DFT results

CoSnTa2O8 (space group Cmcm, no. 63)
functional: r²SCAN+U
bulk modulus: 202 GPa

CsFe2Te2 (space group Cmmm, no. 65)
functional: r2SCAN
bulk modulus: 30 GPa

Li3In2AlTe6 (space group I-42d, no. 122)
functional: r2SCAN
bulk modulus: 27 GPa

LiGa2AlAs2Te2 (space group Pmc21, no. 26)
functional: r²SCAN+rVV10
bulk modulus: 48 GPa

LiNi3 (space group Imm2)
functional: r2SCAN
bulk modulus: 149 GPa

In2TeSe2 (space group I41md, no. 109)
functional: r²SCAN+rVV10
bulk modulus: 18 GPa

Sc3TiPt4 (space group Im-3m)
functional: PBEsol
bulk modulus: 163 GPa

L12 ZrIr3 (space group Pm-3m)
functional: r²SCAN+rVV10
bulk modulus: 299 GPa

ZnIn2SeS3 (space group P2/m)
functional: r²SCAN+rVV10
bulk modulus: 45 GPa

Li2YZr2N4 (space group R-3m)
functional: PBEsol
bulk modulus: 169 GPa

La2YCu2O4Se2 (space group I4/mmm, no. 139)
functional: r2SCAN
bulk modulus: 61 GPa

AgCd2GaTe4 (space group I-42m)
functional: r²SCAN+rVV10
bulk modulus: 46 GPa